Within BLYP, Zr6BSnSi in P-6 is found to have a volume of 21 Å³ per atom. A 2D form of Al₂SeS (+2% biaxial strain in its plane) was studied in GGA-PBE, where its electron affinity equals 3.9 eV. w-BN was studied in r2SCAN+D3(BJ)-ATM, where its lowest optical phonon at the zone centre (negative if imaginary) equals 487.7 cm⁻¹ and its mean electronic relative permittivity equals 4.457. When BN (zincblende, F-43m) is measured, the electronic permittivity is 4.46 (300 K). Within GGA-PBE, monoclinic GeSi₃O₈ in C2/m (+3% biaxial strain in the (100) plane, other dimensions held) (remark: doubtful) is found to have an energy relative to the unstrained cell of 29.06 meV/atom. orthorhombic Ti₂WHfO₈ in Cmmm (-3% uniaxial strain along [100], other dimensions held) was studied in r²SCAN, where its density of states within about 0.4 eV of the Fermi level equals 0.301 states/eV per atom, its spin polarisation near the Fermi level equals 68.71 %, its largest spin moment on one atom equals 0.557 μB, its energy relative to the unstrained cell equals 17.79 meV/atom and its uniaxial stress, positive in tension equals -17.64 GPa. trigonal AlGaSb₂ in P3m1 (-3% biaxial strain in the (11-20) plane) was studied in GGA-PBE, where its strain normal to the (11-20) plane equals 2.162 %. Within LDA, HfCl4 in P2/c (-0.5% uniaxial strain along [001]) (remark: doubtful: the differences between the cells may be largely numerical noise or rounding) is found to have an electron effective mass of 2.47 electron masses. Within r²SCAN, TaNbV2O10 in Pm (-2.4% biaxial strain in the (100) plane) is found to have a lattice constant a of 4.088 Å, a lattice constant b of 3.624 Å, a lattice constant c of 12.05 Å, a density of 4.982 g/cm³, a mean distance to the nearest neighbour of 1.750 Å and a shortest distance from V to its first shell of neighbours of 1.579 Å. rhombohedral Ga₂In₂Sb₃As in R3m was studied in PET-OMat-S (machine-learned potential) (remark: without LO-TO splitting), where its highest zone-center phonon equals 228 cm⁻¹. tetragonal WO₃ in P4/nmm was studied in GGA-PBEsol (remark: doubtful), where its hole mass (harmonic mean over directions) equals 1.651 m_e. orthorhombic BiInNi₂ in Pmn2₁ was studied in GGA-PBE, where its longest distance from In to its first shell of neighbours equals 2.825 Å. Within PET-OMat-S (machine-learned potential), tetragonal GeSiO₄ in I4̄ (+1.2% biaxial strain in the (110) plane) is found to have a volume of 16 Å³ per atom. Within GGA-PBE, MnSnO3 in R3c (at 2.5 GPa) is found to have a magnetic moment of 1.0 μB per atom. rhombohedral NiCoMn₂Sb₂ in R3m was studied in GGA-PBEsol, where its density of states within about 0.2 eV of the Fermi level equals 0.358 states/eV per atom, its spin polarisation near the Fermi level equals 96.54 % and its largest spin moment on one atom equals 3.394 μB. orthorhombic Ti₂PbBaO₆ in Pmm2 (on the lattice of SrPbTi2O6) was studied in GGA-PBE, where its mean distance to the nearest neighbour equals 2.014 Å and its mean distance from the Ba site to its 8 nearest neighbours equals 2.768 Å. Within SCAN, Hf5Zr3Si8 in C2 is found to have a density of states within about 0.4 eV of the Fermi level of 0.296 states/eV per atom.